* Cu₂GaS₃ (Imm2): r²SCAN unscreened Drude plasma frequency ħω_p 2.94 eV, lowest unscreened intraband plasma energy over electric-field directions 2.53 eV, energy of the lowest plasmon mode 1.69 eV, width Δ(ħω) of the transparency band above the plasmon 0.53 eV, absorptance averaged over the solar spectrum in the opaque limit 65 %, luminous transmittance of a 10 nm thick film 89 %
* Ca₂NiC₂ (C2/c): r²SCAN unscreened Drude plasma frequency ħω_p 3.03 eV, lowest unscreened intraband plasma energy over electric-field directions 1.66 eV, energy of the lowest plasmon mode 10.02 eV, absorptance averaged over the solar spectrum in the opaque limit 60 %, luminous transmittance of a 10 nm thick film 53 %, width of the hyperbolic frequency range 0.19 eV
* Pd₂PtP (Pnma): r²SCAN unscreened Drude plasma frequency ħω_p 3.48 eV, lowest unscreened intraband plasma energy over electric-field directions 3.31 eV, energy of the lowest plasmon mode 18.59 eV, plasmonic quality factor −ε1/ε2 at 633 nm 0.21, absorptance averaged over the solar spectrum in the opaque limit 43 %, luminous transmittance of a 10 nm thick film 30 %
* Sr₂Zn₃Ge (Fmmm): r²SCAN unscreened Drude plasma frequency ħω_p 2.93 eV, lowest unscreened intraband plasma energy over electric-field directions 1.69 eV, energy of the lowest plasmon mode 11.36 eV, plasmonic quality factor −ε1/ε2 at 633 nm 0.82, absorptance averaged over the solar spectrum in the opaque limit 41 %, luminous transmittance of a 10 nm thick film 45 %
* CaNiZn (Imma): r²SCAN unscreened Drude plasma frequency ħω_p 4.61 eV, lowest unscreened intraband plasma energy over electric-field directions 3.93 eV, energy of the lowest plasmon mode 11.39 eV, plasmonic quality factor −ε1/ε2 at 633 nm 0.39, absorptance averaged over the solar spectrum in the opaque limit 34 %, luminous transmittance of a 10 nm thick film 31 %
* La₂CeYN₄ (P2/m): r²SCAN unscreened Drude plasma frequency ħω_p 3.01 eV, lowest unscreened intraband plasma energy over electric-field directions 2.64 eV, energy of the lowest plasmon mode 1.53 eV, width Δ(ħω) of the transparency band above the plasmon 0.00 eV, absorptance averaged over the solar spectrum in the opaque limit 67 %, luminous transmittance of a 10 nm thick film 61 %
* Ba₃Ir₂Ga₄ (C2/m): r²SCAN unscreened Drude plasma frequency ħω_p 2.70 eV, lowest unscreened intraband plasma energy over electric-field directions 2.03 eV, energy of the lowest plasmon mode 11.23 eV, absorptance averaged over the solar spectrum in the opaque limit 48 %, luminous transmittance of a 10 nm thick film 34 %, width of the hyperbolic frequency range 0.00 eV
* Nb₈RhSi₂Sb₄ (I-42m): r²SCAN unscreened Drude plasma frequency ħω_p 2.80 eV, energy of the lowest plasmon mode 19.68 eV, absorptance averaged over the solar spectrum in the opaque limit 44 %, luminous transmittance of a 10 nm thick film 22 %, width of the hyperbolic frequency range 0.00 eV, mean imaginary part of the interband dielectric function from 800 to 2500 nm 36